Simulation summary

hexagonal C1 Mo1 (space group P6̄m2), vacancy-mediated Ga diffusion, substitutional on the Mo site, paired with V_Mo by r2SCAN (remark: this method missed its lab check) → activation energy of diffusion at a fixed vacancy concentration 2.10 eV